DFT results

amorphous In-Ga-Zn-O (In:Ga:Zn = 1:4:1), Ga atom (bonded to 5 O; to 4 O without the defect; 2.92 Å from the defect) at an O vacancy (charge +2; the missing O was bonded to 3 Ga; nearest metals Ga at 2.4 Å, Ga at 2.7 Å, Ga at 2.9 Å, Ga at 3.3 Å and Ga at 3.5 Å); LAK on r2SCAN geometries (remark: such values missed their lab check; a learned potential made the glass); ⁷¹Ga quadrupolar coupling constant C_Q -32.4 MHz
titanium monoaluminide (space group P4/mmm), L1₀, equal biaxial tensile strain in (110), normal direction relaxed; r2SCAN (remark: past the first instability in r2SCAN); separation r(Ti–Ti) of the neighboring atoms pulled apart most when biaxially strained by 18% 3.317 Å; separation r(Ti–Ti) of the neighboring atoms pulled apart most when biaxially strained by 20% 3.373 Å; separation r(Ti–Ti) of the neighboring atoms pulled apart most when biaxially strained by 22% 3.429 Å; separation r(Ti–Ti) of the neighboring atoms pulled apart most when biaxially strained by 24% 3.486 Å; separation r(Ti–Ti) of the neighboring atoms pulled apart most when biaxially strained by 26% 3.542 Å
(0001) surface of α-Al₂O₃, hydroxylated with 15.3 bridging OH per nm², reaction O-H* + (O)2Ta(NtBu)(NEt2)* → (O)3Ta(NtBu)* + HNEt2 (later ligand exchange; following O-H* + Ta(NtBu)(NEt2)3 → O-Ta(NtBu)(NEt2)2* + HNEt2 and then O-H* + O-Ta(NtBu)(NEt2)2* → (O)2Ta(NtBu)(NEt2)* + HNEt2; the grafted Ta is bonded to two O and one OH of the surface), calculated in a cell of 1.37 square nanometers; RPBE//r2SCAN+rVV10 (remark: r2SCAN+rVV10 missed its lab check on barriers); energy barrier 0.25 eV; reverse barrier height measured from the adsorbed product state 0.68 eV; overall barrier for reaction and desorption, taken as the largest uphill energy difference from any earlier to any later state 0.25 eV
a-HfO₂ on monolayer WS₂, O atom (bonded to 4 Hf at 2.09 to 2.69 Å; 2.7 Å from the defect's centre; 3.4 Å into the amorphous HfO2 from the interface) at an O dangling bond (backed by one Hf) (charge -1; 2.0 Å into the amorphous HfO2 from the interface) in a stack; r2SCAN ΔSCF on HSE06+D3(BJ) geometries (remark: atoms' shifts narrowly missed their lab check; one small model of the interface); O 1s chemical shift from the average binding energy in the bulk-like region of the amorphous HfO₂ in the absence of the defect -0.57 eV
aqueous reaction H3PO4 + Si(OH)3(OSc(OH)2(H2O)) → Sc(OH)2(OP(O)(OH)2)(H2O) + Si(OH)4, pure water as a continuum only, non-dissociated solutes at 1 mol/L; ωB97M-V/C-PCM//B3LYP-D4 (remark: checked against only a few measurements); Gibbs free energy of reaction at 25 °C -28.4 kJ/mol
the reaction Ru(hfac)2(CO)2* → Ru(hfac)(CO)2* + hfac* on Ru(0001) precovered with 5.0 O per nm², 1.59 nm² cell, hfac: hexafluoroacetylacetonate; optB88-vdW//rev-vdW-DF2 (remark: the same calculation in rev-vdW-DF2 missed its lab check on clean surfaces' barriers; the barrier may be too high, as the path starts above the reactants' lowest state; the clean surface was searched harder than the layer; DFT didn't follow the whole path; the clean surface's value is doubtful; it binds differently on the clean surface); E_TS(covered) − E_TS(clean), both relative to the gas phase 1.12 eV
Ru(cyclo[C(CHCH3)CHCHCHCH]) adsorbed on Ru/Si-terminated CsCl-type RuSi(110) precovered with 12.3 Si per nm², 0.97 nm² of surface per periodic cell; r2SCAN+rVV10//rev-vdW-DF2 (remark: the same calculation in rev-vdW-DF2 missed its lab check on clean surfaces; the surface itself rearranges); formation energy referenced to solid Ru and gas-phase CH₄ and H₂ 7.10 eV; weakening of adsorption relative to the clean surface (positive if weaker) -0.67 eV
amorphous gallium-zinc oxide (5:1 Ga:Zn), O atom (bonded to 3 Ga; 2.69 Å from the defect) at an O vacancy holding one H (charge +1; as H on metal; the missing O was bonded to 2 Ga and 1 Zn; nearest metals Ga at 1.8 Å, Ga at 2.2 Å, Zn at 2.4 Å, Ga at 2.9 Å and Ga at 3.1 Å); r2SCAN (remark: such values missed their lab check; a learned potential made the glass); ¹⁷O C_Q 5.98 MHz; η (EFG) 0.32